First-principles data

KLaFeTaO₆ [P4mm], neutral O vacancy (site 4 of 4), supercell size: 30 atoms / PBEsol (remark: not the ground state) / D(E) averaged from about 0.4 eV below to about 0.4 eV above EF: 0.273 states/eV per atom / spin polarisation of the electronic states near the Fermi level: -58.39 % / total magnetic moment per cell: 10.78 Bohr magnetons / maximum site-projected spin moment: 3.281 Bohr magnetons
ZrSe [P6₃/mmc], Pb incorporated on the Zr sublattice, site fraction 1/18 / PBE / D(E) averaged from about 0.4 eV below to about 0.4 eV above EF: 0.473 states/eV per atom
6H-ZnS [P63mc], (10-10) surface, 4.4 Å film / r2SCAN / γ_surf: 0.91 J m⁻²
Ru2GaP [P21] / PBEsol / VRH shear modulus G: 85.68 GPa / E_Hill: 224.7 GPa / Poisson's ratio (Hill): 0.311 / longitudinal sound velocity vl (polycrystalline): 5.784 km s⁻¹ / polycrystalline transverse sound velocity: 3.028 km s⁻¹ / ΘD (elastic): 424.0 K
WPdSi [P-62m] / PBEsol / density ρ: 12.45 g/cm³ / average nearest-neighbor distance: 2.422 Å / a: 6.163 Å / lattice constant c: 3.872 Å / average bond length from Si to its 3 closest atoms: 2.385 Å
AgCu₂Al₃O₆ [C2/m] / MACE-MPA-0 (machine-learned potential) / K0: 160 GPa
KNaH₂ [P4/mmm], (110) surface plane, 7.7 Å slab / LDA / γ_surf: 0.17 J m⁻²
rhombohedral bismuth ferrite [R3c], Ge incorporated on the Bi sublattice, site fraction 1/6 / PBE (remark: doubtful) / total magnetic moment per cell: 0.275 Bohr magnetons / maximum site-projected spin moment: 3.716 Bohr magnetons
GeSiO₄ [P2₁], neutral Si vacancy, 24 atoms per supercell, pure elements as reference / PBEsol / formation energy E_f: 15.37 eV
Cd3ZnSeS3 [Pmm2], As substituting for S (next to 3 Cd and 1 Zn), 1 in 12 / r2SCAN+rVV10 / energy of substitution: 2.67 eV
Li₂Ag₂Sn₂SbAs₃ [Fmm2] / PET-OMat-S (machine-learned potential) / VRH shear modulus G: 17.12 GPa / E_Hill: 45.47 GPa / highest phonon frequency at q = 0 for the cell used in the calculation: 275.3 cm-1 / alloy formation enthalpy from the P-4m2 parent compounds LiAgSnSb₂ and LiAgSnAs₂: 4.051 meV per atom
hcp Hf [P63/mmc], (11-20) surface, 9.6 Å film / WC / calculated electronic band gap: 0.00 eV [experiment: bulk Hf (hcp, P63/mmc): band gap 0 eV (a metal, no gap)]